DFT results

When WMoSSe3 (P21/m) (at 1.5 GPa) is calculated with rev-vdW-DF2, the m_h* (harmonic average over directions) is 0.872 mₑ.
We ran TM on S (C2/c) ([010]–[001] shear strain: +1.5%) (remark: doubtful) and found that its m_h* (harmonic average over directions) is 0.631 mₑ.
When AuS2Br (C2221) is calculated with SCAN+rVV10 (remark: doubtful), the m_h* (harmonic average over directions) is 0.828 mₑ.
We ran rev-vdW-DF2 on InSeBr (P3m1) (remark: doubtful) and found that its m_h* (harmonic average over directions) is 0.499 mₑ.
When C5FeO5 (C2/c) (under 8 GPa) is calculated with mTASK (remark: doubtful), the m_h* (harmonic average over directions) is 5.549 mₑ.
When chalcopyrite AgGaS2 (I-42d) (+1.6% biaxial strain in the (100) plane) is calculated with PBEsol, the m_h* (harmonic average over directions) is 0.352 mₑ, the elastic strain energy is 2.073 meV/atom and the average of the two in-plane principal stresses (tension taken as positive) is 1.031 GPa.
We ran r²SCAN on CuV2O6 (Amm2) (remark: doubtful) and found that its m_h* (harmonic average over directions) is 3.756 mₑ.
We ran PBEsol on scheelite-type YVO4 (-2.4% (100) biaxial strain) (remark: doubtful) and found that its m_h* (harmonic average over directions) is 1.899 mₑ.
When Na2MnSiSe4 (P-4) is calculated with r²SCAN (remark: doubtful: it relaxed to a cell whose proportions differ from the given one's by over 8%), the m_h* (harmonic average over directions) is 1.706 mₑ and the highest spin moment of any atom is 4.364 μB.
When MgVO3 (Cmcm) (under biaxial strain of +2.4% in the (100) plane, other dimensions fixed) is calculated with HSE06, the m_h* (harmonic average over directions) is 4.995 mₑ, the highest spin moment of any atom is 1.033 μB, the elastic strain energy is 14.27 meV/atom and the average of the two in-plane principal stresses (tension taken as positive) is 6.770 GPa.
When skippenite (Bi2Se2Te) (R-3m) is calculated with r2SCAN+D3(BJ), the m_h* (harmonic average over directions) is 0.304 mₑ.
We ran optB88-vdW on C8H7BrO2Ru (P-1) (remark: doubtful) and found that its m_h* (harmonic average over directions) is 7.944 mₑ.
We ran PBEsol on BeMgGe2P4 (I-4) and found that its m_h* (harmonic average over directions) is 0.286 mₑ.
We ran r2SCAN+SOC on Li3VTe4 (P-43m) (remark: doubtful) and found that its m_h* (harmonic average over directions) is 1.215 mₑ.
We ran r2SCAN+D3(BJ) on PSeCl (P21/m) (remark: doubtful: it relaxed to a cell whose proportions differ from the given one's by over 8%) and found that its m_h* (harmonic average over directions) is 1.150 mₑ and its median optical excitation energy is 4.263 eV.
We ran rev-vdW-DF2 on SeS (P1) (at 3 GPa) (remark: doubtful: it relaxed to a cell whose proportions differ from the given one's by over 8%) and found that its m_h* (harmonic average over directions) is 0.253 mₑ.
We ran r²SCAN on an ultrathin sheet of MgCl2 and found that its m_h* (harmonic average over directions) is 0.979 mₑ.
We ran LDA on Si4H8N2S2 (C2/c) (-3% biaxial strain in the (100) plane) and found that its m_h* (harmonic average over directions) is 3.888 mₑ.
We ran PBEsol on PbZrO3 (R-3c) (+3% shear strain between [1-100] and [0001]) and found that its m_h* (harmonic average over directions) is 0.743 mₑ, its median optical excitation energy is 5.939 eV, its elastic strain energy is 1.089 meV/atom and its shear stress is 1.348 GPa.
We ran rev-vdW-DF2 on Hf3S5Se (Cm) (+1.5% shear strain between [010] and [100]) and found that its m_h* (harmonic average over directions) is 0.339 mₑ, its elastic strain energy is 0.378 meV/atom and its shear stress is 0.357 GPa.
When Pb3STe2 (Immm) is calculated with GLLB-SC (remark: doubtful), the m_h* (harmonic average over directions) is 0.154 mₑ.
We ran r²SCAN on Cd3Mg2Te5 (R3m) (+2.4% biaxial strain in the (0001) plane) and found that its m_h* (harmonic average over directions) is 0.351 mₑ, its elastic strain energy is 8.290 meV/atom and its average of the two in-plane principal stresses (tension taken as positive) is 1.627 GPa.
We ran r²SCAN on CdCr2TiO6 (R3) and found that its m_h* (harmonic average over directions) is 2.454 mₑ, its arithmetic mean of the Voigt and Reuss shear moduli is 86.85 GPa, its polycrystalline Young's modulus (Hill) is 228.2 GPa, its C11 is 346.6 GPa, its C12 is 173.3 GPa and its C13 is 138.0 GPa.
We ran SCC-DFTB+LJ (tight binding) on C30H12S4 (P-1) (remark: doubtful) and found that its m_h* (harmonic average over directions) is 7.668 mₑ.
When 9R-BaSiO3 (under biaxial strain of +1.5% in the (0001) plane, other dimensions fixed) is calculated with PBEsol, the m_h* (harmonic average over directions) is 1.779 mₑ and the average of the two in-plane principal stresses (tension taken as positive) is 5.090 GPa.
We ran r²SCAN on wolframite-type GaTaO4 (P2/c) (remark: doubtful) and found that its m_h* (harmonic average over directions) is 2.110 mₑ.
We ran PBEsol on Sn2Ta2O7 (C2/m) and found that its m_h* (harmonic average over directions) is 0.874 mₑ.
We ran PBEsol on Mg2CdS2Te (Cmc21) (under biaxial strain of +4.5% in the (001) plane, other dimensions fixed) (remark: doubtful) and found that its m_h* (harmonic average over directions) is 1.855 mₑ.
When pyrite PtN2 (under biaxial strain of -1.5% in the (111) plane, other dimensions fixed) is calculated with N12, the m_h* (harmonic average over directions) is 0.281 mₑ, the elastic strain energy is 10.30 meV/atom and the average of the two in-plane principal stresses (tension taken as positive) is -11.79 GPa.
We ran rVV10 on C3H9ClPb (P21/m) (remark: doubtful) and found that its m_h* (harmonic average over directions) is 2.353 mₑ.
When YScCu2O4 (P-3m1) is calculated with LDA+U (remark: doubtful), the m_h* (harmonic average over directions) is 3.813 mₑ.
We ran PBEsol on CaTeF6 (C2/m) (remark: doubtful) and found that its m_h* (harmonic average over directions) is 1.366 mₑ.